Calculated properties

According to r²SCAN, In2S3 [C2/m, No. 12] has a shortest interatomic distance involving In of 2.569 Å.